Computed values

We ran HSE06 on SnGe3S3Te [Pm] and found that its calculated E_gap is 0.85 eV. We ran LDA (VWN) on NaLi2LaP2 [P-3m1, trigonal] and found that its calculated E_gap is 0.70 eV. We ran PET-OMat-S+D3(BJ) (machine-learned potential) on Al2PbBr6 [R3] and found that its average volume per atom is 33.3 Å³/atom. When MgCd3S2Te2 [Fmm2, orthorhombic] is calculated with PBEsol, the formation enthalpy is -0.63 eV per atom. When TiRuCoGa [F-43m, cubic] (at p = 2 GPa) is calculated with HISS, the lowest ω_opt(Γ) (< 0 if imaginary) is 242.7 cm⁻¹. When PtPd [Pmmn, orthorhombic] is calculated with rev-vdW-DF2, the average DOS within approximately ±0.2 eV of the Fermi level is 2.001 states/eV per atom and the Fermi velocity averaged over the Fermi surface is 2.631 10⁵ m/s. We ran r2SCAN on YPd2As2 [P-3m1, trigonal] (at the lattice parameters of YCu2As2) and found that its average DOS within approximately ±0.2 eV of the Fermi level is 0.507 states/eV per atom, its ħω_p (directional average) is 4.731 eV, its intraband plasma frequency ωp (E ∥ ab) is 4.662 eV, its Drude plasma energy ħω_p along the c axis is 4.865 eV, its direction-averaged ρλ is 13.42 10⁻¹⁶ Ω m² and its in-plane ρλ product is 13.90 10⁻¹⁶ Ω m². When CuPdP [F-43m, cubic] is calculated with rMS-RPBEl, the average volume per atom is 14.4 Å³/atom. When Pb3Si2C3 [Fmm2, orthorhombic] is calculated with LDA, the calculated E_gap is 0.00 eV. We ran HSE06+D3(BJ) on HfTiTe4 [P2/m, monoclinic] (at p = 4.5 GPa) (remark: without LO-TO splitting) and found that its maximum zone-center phonon frequency (no LO-TO splitting) is 300 cm⁻¹. We ran SevenNet-0 (machine-learned potential) on BaMgCO3F2 [P63/m] (remark: without LO-TO splitting) and found that its maximum zone-center phonon frequency (no LO-TO splitting) is 1400 cm⁻¹. When CsCuCdS2 [Cmme, orthorhombic] is calculated with HSE06, the cell parameter a is 6.669 Å, the cell parameter along the b axis is 14.36 Å, the lattice constant c is 5.867 Å, the density is 4.410 g/cm^3, the mean nearest-neighbour (NN) spacing is 2.529 Å and the Cs–neighbour distance averaged over the 18 closest atoms is 4.045 Å. We ran PBEsol on InAu2Sb [Pm] and found that its incompressibility is 94 GPa. When FeIn2 [Fmmm, orthorhombic] (at the lattice parameters of FeSn2) is calculated with PBEsol, the mean nearest-neighbour (NN) spacing is 2.682 Å and the average In-site bond length (15 nearest neighbors) is 3.151 Å. Measurements on unstrained Ga2O3 (α, corundum, R-3c) find a band gap of 5.1 eV. We ran HSE06 on α-Ga2O3 [R-3c, rhombohedral] (uniaxial [1-100] strain of +4.5%) and found that its calculated E_gap is 4.32 eV. We ran PBEsol on Cu4SnPbS6 [Cm, monoclinic] and found that its average DOS within approximately ±0.4 eV of the Fermi level is 0.395 states/eV per atom, its Voigt–Reuss–Hill shear modulus is 22.63 GPa, its Hill-averaged Young's modulus is 61.60 GPa, its Hill-averaged Poisson ratio is 0.361, its polycrystalline longitudinal sound velocity is 4.416 km s⁻¹ and its speed of sound (shear waves, polycrystal) is 2.061 km s⁻¹. We ran rVV10 on Hf2SSe3 [P-1, triclinic] (remark: without LO-TO splitting) and found that its maximum zone-center phonon frequency (no LO-TO splitting) is 286 cm⁻¹. When Sr2MgP2 [Cmc21] is calculated with r2SCAN+D3(BJ) (remark: doubtful: it includes the strain energy of another functional's geometry), the formation enthalpy is -1.25 eV per atom. Experimentally, unstrained RuO2 (P42/mnm) has a = 4.49, c = 3.106 Å. Experimentally, unstrained RuO2 (rutile, P42/mnm) has a density of 6.97 g/cm³. When rutile-type RuO2 (uniaxial [100] strain of +0.5%) is calculated with r2SCAN, the lattice constant c is 3.105 Å, the density is 7.083 g/cm^3, the mean nearest-neighbour (NN) spacing is 1.935 Å, the shortest Ru nearest-neighbour distance is 1.935 Å, the longest center-to-vertex distance in the Ru coordination polyhedron is 1.984 Å and the average transverse strain is -0.220 %. When MgLaGa2 [P4/mmm, tetragonal] is calculated with PBEsol, the average volume per atom is 22.5 Å³/atom. When Heusler Co2FeSn [Fm-3m, cubic] is calculated with HSE06, the formation enthalpy is -0.23 eV per atom. When SrZnCdGeSi [C2, monoclinic] is calculated with HSE06, the calculated E_gap is 0.00 eV. We ran PBEsol on HSE06 bands + spin-orbit coupling on GaAlAsSb [Pmm2] (-0.8% biaxial strain in the (001) plane) and found that its isotropic average of the electron mobility at T = 300 K is 2085 cm² V⁻¹ s⁻¹, its average in-plane electron mobility at 300 K (strain plane) is 1872 cm² V⁻¹ s⁻¹, its out-of-plane component of the electron mobility μn under in-plane strain (300 K) is 2510 cm² V⁻¹ s⁻¹, its 300 K hole mobility μp, avg. over crystal directions is 858.0 cm² V⁻¹ s⁻¹, its average hole mobility in the strained plane at 300 K is 984.0 cm² V⁻¹ s⁻¹ and its hole mobility perpendicular to the strained plane at 300 K is 606.1 cm² V⁻¹ s⁻¹. We ran PET-MAD-S 1.6 (machine-learned potential) on Ti2WC2Si [P3m1] and found that its formation enthalpy is -0.61 eV per atom.